compound	symmetry	system	method	remark	result
clean wurtzite ZnO(10-10)	-	C atom (in C2H6Al; bonded to 3 H and Al, and to Zn of the surface) of the adsorbed product of the step AlMe3 → AlMe2* + Me*, adsorbed at an areal density of 0.75/nm²	r²SCAN ΔSCF on r²SCAN+rVV10 geometries	not checked against measurements; the product may have lower forms	core-level C 1s binding-energy shift (relative to C bonded to 3 H and Al in gaseous AlMe3) -0.38 eV; initial-state part of the C 1s shift (relative to C bonded to 3 H and Al in gaseous AlMe3) 1.13 eV; final-state (screening) part of the C 1s shift (relative to C bonded to 3 H and Al in gaseous AlMe3) -1.51 eV
4H-SiC	P63mc	C-site F neighboring Si-site Mg, 4H polytype, charge 0, spin 1/2, on the hexagonal site of C and the quasi-cubic site of Si, about C1 symmetry, nucleus: Si with 4 C at 1.87 to 1.89 Å, 2.92 Å from the atom with the most spin	DD-PBE0 on HSE06 geometries	this charge is never the stable one	net spin on the atom (in its Voronoi cell) 0.023 electrons
amorphous In-Ga-Zn-O (In:Ga:Zn = 1:3:2)	-	O atom (bonded to 1 In, 1 Ga and 2 Zn; 2.36 Å from the defect) at an O vacancy holding one H (charge -1; as H on metal; the missing O was bonded to 2 Ga and 1 Zn; nearest metals Ga at 1.6 Å, Zn at 1.7 Å, Ga at 1.9 Å, Ga at 2.9 Å and Zn at 3.4 Å)	r²SCAN	not checked against measurements; a learned potential made the glass; it may ionize in a larger cell; metals trap two of the electrons, and in HSE06 such forms are almost never as stable as charge +1; without the cell's charged background, about 0.2 eV higher per unit of positive charge; with the core hole its sign may differ	initial-state O 1s binding-energy shift (relative to its element's mean in the defect-free film) -0.07 eV; initial-state O 1s binding-energy shift (relative to the same atom without the defect) -0.03 eV
gallium zinc oxide (amorphous, 1 Ga per 1 Zn)	-	O atom (bonded to 2 Ga and 1 Zn; 3.68 Å from the defect) at interstitial H (charge -1; as a hydroxyl; nearest metals Ga at 2.5 Å, Zn at 2.6 Å, Zn at 2.8 Å, Zn at 2.8 Å and Ga at 3.1 Å)	r²SCAN	such values missed their lab check; a learned potential made the glass; metals trap two of the electrons; includes a lasting rearrangement of the glass	quadrupole coupling C_Q of ¹⁷O 5.03 MHz; field-gradient asymmetry η 0.83
adsorbate-free NiAl(110)	-	ordered monolayer of the phosphonic acid C6H7O3P (R-PO(OH)2 → RPO3H* + ½ H2, R = phenyl), 4.33 molecules/nm², 2 per cell	r²SCAN+rVV10 on rev-vdW-DF2 geometries	this kind of calculation missed its lab check; such changes were mostly too negative	change in work function on coating -2.13 eV
amorphous In-Ga-Zn-O (In:Ga:Zn = 2:1:2)	-	O atom (bonded to 2 In and 1 Zn; 2.79 Å from the defect) at an O vacancy with one H 2.1 Å away (charge -1; as H on metal; the missing O was bonded to 3 In and 1 Zn; the metals nearest to the vacant site are Zn at 1.7 Å, In at 1.7 Å, In at 2.1 Å, In at 2.6 Å and Zn at 3.6 Å)	r²SCAN	such values missed their lab check; a learned potential made the glass; it may ionize in a larger cell; metals trap two of the electrons, and in HSE06 such forms are almost never as stable as charge +1	quadrupole coupling C_Q of ¹⁷O 2.86 MHz; field-gradient asymmetry η 0.76
NH3_ads + Cl_ads → NH2_ads + HCl_ads on mixed Al/Cu-terminated η2-CuAl(001) (b < c < a)	-	-	harmonic transition-state theory on rev-vdW-DF2	this method missed its lab check on barriers	log10 of the backward rate constant in s⁻¹ (300 °C, per site at unit coverages) 8.5
hydroxylated α-cristobalite SiO2(101) (single silanols, 4.9 OH/nm²)	-	reaction O-SiHCl2* + H2O2 → O-SiCl2(OH)* + H2O (oxidant's insertion; following O-H* + SiHCl3 → O-SiHCl2* + HCl; the grafted Si is bonded to one O of the surface), computational cell spanning 1.63 nm^2	r²SCAN+rVV10	not checked against measurements; a lower path may exist	activation barrier (from the adsorbed state) 0.81 eV; transition-state energy (relative to the separated reactants) 0.09 eV; reverse barrier (from the adsorbed products) 5.20 eV; overall barrier (largest rise from any state to a later one, desorption included) 1.05 eV
hydroxylated monoclinic HfO2(001), with 7.6 bridging OH per nm²	-	surface Hf atom (bonded to 6 O, and to O of the adsorbate; 1.1 Å below the adsorbate-free surface's top heavy atom) beside intact adsorbed H2O2, coverage 0.95 per nm²	r²SCAN ΔSCF on r²SCAN+rVV10 geometries	its lab check passed, but had no case like this; less sure for a transition metal in a compound	core-level Hf 4f7/2 binding-energy shift (relative to the substrate's own line) 0.00 eV; initial-state part of the Hf 4f7/2 shift (relative to the substrate's own line) -0.22 eV; final-state (screening) part of the Hf 4f7/2 shift (relative to the substrate's own line) 0.22 eV
Na atom occupying an Ti site in amorphous Ti47N33O20	-	mean of the per-site values	r²SCAN	not checked against measurements; a learned potential made the glass; sites were chosen for an easy hop of the host's atom	binding energy to a neighbouring Ti vacancy (positive if they attract) -0.23 eV; barrier to hop into a neighbouring Ti vacancy 0.33 eV; activation energy of the vacancy hop relative to Ti's own (barrier difference less binding) -0.35 eV
H-terminated 2×1 diamond(100) surface (one H per dimer atom) carrying 4.0 adsorbed HF per nm²	-	in-plane supercell area: 1.01 nm2	r²SCAN+rVV10	a rebuilt layer, which a real surface needn't reach; this method missed its lab check on level shifts	highest occupied level of the slab's upper half (relative to vacuum) -5.22 eV; lowest unoccupied level of the slab's upper half (relative to vacuum) -0.85 eV
formation of acac* and O* from CH3C(O)2CHC(CH3)O* on the (100) surface of Ir	-	acac: acetylacetonate	r²SCAN+rVV10//rev-vdW-DF2	the same calculation in rev-vdW-DF2 missed its lab check	activation barrier from the adsorbed reactant 0.17 eV